{"compound": "orthorhombic strontium zinc oxide (SrZnO2)", "space_group": "Pna2_1, orthorhombic", "system": "H-on-O substitution (site 1 of 2), 1-in-16 replacement", "method": "r²SCAN", "remark": "doubtful: the cells may differ in a second way, such as a distortion that only some of them made, so their differences needn't come from the stated change", "cell length a [angstrom]": 6.452, "lattice parameter b [angstrom]": 6.718, "length of lattice vector c [angstrom]": 5.605, "average nearest-neighbor distance at the 2-coordinate dopant site [angstrom]": 1.828, "per-atom volume change ΔV/V0 [%]": -3.922}